Calculations on Ta-for-Ti substitution at the (100) 180° domain wall of tetragonal BaTiO3 (with a and b clamped to SrTiO3, charge +1, defect at (0.5, 0.5, 0.5) of the non-polar parent's cell, one defect per 65 Å² of wall, wall moving held flat) with r2SCAN on r2SCAN+rVV10 geometries (remark: not checked against measurements; uncorrected for its images' field, which can attract the wall) yield an activation energy for the domain wall to step through the defect (harder direction) of 0.235 eV.

Calculations on gaseous Hf(NMe2)3(NSi2H6) (name: tris(dimethylamido)(disilylamido)hafnium) with PBE0-D3(BJ)//ωB97X-D3(BJ) (remark: not checked against measurements; the ion is at best metastable) yield an adiabatic electron affinity EA_ad of -0.25 eV and a vertical electron detachment energy of the anion of 0.95 eV.

With PBEsol, we obtain for wurtzite Al0.67Sc0.33N with Ca on 4.17% of the cation sites and Hf on 4.17% of the cation sites (stress-free, one quasi-random Al28Sc16Hf2Ca2N48 cell, single domain) (remark: the same calculation in r2SCAN+rVV10 missed its lab check) a piezoelectric charge constant d33 of 40.1 pm/V, a piezoelectric charge constant d31 of -14.5 pm/V, a piezoelectric charge constant d15 of -2.8 pm/V and a d33,f with in-plane substrate clamping, along c of 16.91 pm/V.

Calculations on an P atom on the Si site of a Si dangling bond backed by three C, near the interface of Al2O3 on 4H-SiC(0001) (0.9 Å into the 4H-SiC from interface 1, the Si face, (0001), of 4H-SiC against Al2O3) with HSE06 (remark: one site in one model) yield a net spin moment, q = -1 of 1 Bohr magnetons, a nearest-neighbour distance of the P atom (P–C), q = -1 of 1.870 angstrom, an IAO-based partial atomic charge on P at total charge -1 of 0.41 e and a largest local magnetic moment by Hirshfeld analysis, on P, charge state -1 of 0.31 Bohr magnetons.

With r2SCAN+rVV10, we obtain for a short-circuited Pt(001)/BaTiO3(001)/Pt(001) capacitor with a tetragonal P4mm film (17 cation planes thick, ending in BaO, at -3% biaxial strain, fcc Pt strained to fit the film, abrupt single-domain model, at the interface that the polarization points toward) (remark: not checked against measurements) an interplanar distance from the film's interfacial cation layer to the nearest electrode plane of 3.09 angstrom, an electrode rumpling (first atomic layer) of 0.03 angstrom, an electrode Bader charge (half nearest the interface) of -2.44 e/nm², an average net charge on the film's outermost oxygen atoms from Bader analysis of -1.25 e and a maximum O–cation rumpling at the film's termination (positive for O outward) of -0.34 angstrom.

Calculations on the reaction Si-H* + SiH2(NHtBu)2 → Si-NHtBu* + SiH3(NHtBu) (ligand's swap with surface hydrogen) on Si(100)-(2×1), with one H on each dimer atom (1.18 nm² cell) with HSE06-D3(BJ)//r2SCAN+rVV10 (remark: its k-points omit Γ, so the gap may be too wide) yield a calculated pre-reaction bandgap of the thin slab with surface states included of 2.12 eV, a slab HOMO energy vs. vacuum before reaction of -5.50 eV, a lowest unoccupied eigenvalue of the slab prior to the step (E_vac = 0) of -3.38 eV, a calculated transition-state bandgap of the thin slab with surface states included of 2.08 eV, a calculated band gap of the thin slab after the reaction step (surface states included, any gas-phase product removed) of 2.07 eV and a vacuum-aligned highest occupied eigenvalue of the slab in the final state without any gas-phase product of -5.08 eV.

Calculations on a single Au adatom on one-layer WS2 with r2SCAN+rVV10 yield a distance to the closest S atom at the energetically most favorable site of 2.32 angstrom, an elevation above the unadsorbed surface's outermost atom at the energetically lowest site of 2.29 angstrom, an atoms-in-molecules (AIM) charge at the lowest-energy site of -0.08 e and an adatom local spin magnetic moment, magnitude, by Hirshfeld analysis at the energetically most favourable site of 0.68 Bohr magnetons.

Calculations on the gas-phase formation of W(OH)4Cl and HCl from W(OH)3Cl2 and H2O by protonolysis with transition-state theory with Eckart tunneling on r2SCAN-D4//ωB97X-D3(BJ) (remark: the same calculation in ωB97M-V missed its lab check on rates; a structure keeps a stray imaginary mode; strong spin-orbit coupling is left out) yield a log₁₀ of the second-order rate constant (cm³ molecule⁻¹ s⁻¹) in the infinite-pressure limit at 100 °C of -14.3, a log₁₀ of the second-order rate constant (cm³ molecule⁻¹ s⁻¹) in the infinite-pressure limit at 200 °C of -14.1, a log₁₀ of the second-order rate constant (cm³ molecule⁻¹ s⁻¹) in the infinite-pressure limit at 300 °C of -14.0 and a log₁₀ of the second-order rate constant (cm³ molecule⁻¹ s⁻¹) in the infinite-pressure limit at 400 °C of -13.8.

With r2SCAN, we obtain for an O atom (bonded to 1 In and 2 Ga at 1.84 to 2.11 Å) (the higher in coupling of 2 such) in a-InGaZnO (In:Ga:Zn = 2:3:1) (defect-free, quenched sample 6) (remark: such values missed their lab check; a learned potential made the glass) a nuclear quadrupole coupling constant C_Q of ¹⁷O of 4.30 MHz and an asymmetry parameter of the nuclear quadrupole interaction of 0.82.

Calculations on S2Sn (P-3m1, #164) (1T polytype, in tension along [10-10], other stresses relaxed) with r2SCAN+rVV10 yield a strain perpendicular to both the pulling direction and [-12-10] at 1% axial extension of -0.3 %, a strain perpendicular to both the pulling direction and [-12-10] at 2.5% axial extension of -0.8 %, a strain perpendicular to both the pulling direction and [-12-10] at 5% axial extension of -1.9 %, a strain perpendicular to both the pulling direction and [-12-10] at 7.5% axial extension of -3.1 %, a strain perpendicular to both the pulling direction and [-12-10] at 10% axial extension of -4.2 % and a strain perpendicular to both the pulling direction and [-12-10] at 12.5% axial extension of -5.1 %.

With HSE06, we obtain for an Os substitutional on Al in AlN (charge 0, spin 1/2, about Cs symmetry, nucleus: N with 3 Al at 1.85 to 1.88 Å and 1 Os at 2.04 Å, 2.04 Å from the atom with the most spin, mean of 2 alike) a ¹⁴N A-tensor eigenvalue of smallest magnitude of 1.29 MHz, a ¹⁴N A-tensor eigenvalue of intermediate magnitude of -1.52 MHz, a largest-magnitude principal component of the nitrogen-14 hyperfine interaction of 12.8 MHz and a core-polarization correction to the ¹⁴N Fermi-contact hyperfine coupling of -2.96 MHz.

Calculations on C on Al's site in Al8SbAs7 (F-43m) (an ordered alloy, on the 16e site with 3 As + 1 Sb neighbours at a mean 2.49 Å) with DD-RSH-CAM yield a nearest-neighbour C–As distance, charge state +1 of 2.10 angstrom, a carbon displacement from the lattice site in the +1 charge state of 0.03 angstrom, a nearest-neighbour C–As distance, charge state 0 of 2.12 angstrom, a carbon displacement from the lattice site in the 0 charge state of 0.03 angstrom, a nearest-neighbour C–As distance, charge state -1 of 2.18 angstrom and a carbon displacement from the lattice site in the -1 charge state of 0.01 angstrom.

Calculations on Os on Cu's site in CuAl2 (I4/mcm) with r2SCAN (remark: not checked against measurements) yield a heat of solution of osmium (references: bulk Os and bulk Cu) of -0.49 eV.

With DLPNO-CCSD(T)/CBS//B3LYP-D4 plus ωB97M-V/SMD solvation, we obtain for HF-mediated Si–O bond scission in the SiO2 model cluster Si(OH)3-OSi(OH)3 in water (1 further explicit water, etchant at 1 mol/L, associative path) (remark: this method missed its lab check) an effective activation Gibbs energy at 25 °C (maximum rise above the lowest preceding minimum, reactants included) of 77.7 kJ/mol and a per-bond log10 TST rate (rate in s⁻¹) for 1 M etchant at T = 25 °C of -0.8.

Calculations on a Ru substitutional on Zr in monoclinic O2Zr (charge +2, spin 1, about C1 symmetry, nucleus: Ru with 7 O at 1.84 to 2.15 Å, part of the defect and with the most spin) with HSE06 (remark: the ground state is unsure) yield an atomic spin population (Voronoi partitioning) of 1.380 electrons, a s-orbital spin population in the atom's PAW sphere of 0.006 electrons, a net p-electron spin within the atom's projector augmented-wave sphere of 0.010 electrons and a d contribution to the site's PAW-sphere spin magnetisation of 1.345 electrons.

Calculations on CH2CCHCCH on the Sc/Si-terminated ScSi(010) surface (c < a < b setting) with rev-vdW-DF2 (remark: this method missed its lab check) yield an adsorption energy E_ads (negative = bound) of -3.63 eV and a formation energy relative to CH4(g) and H2(g) of 5.74 eV.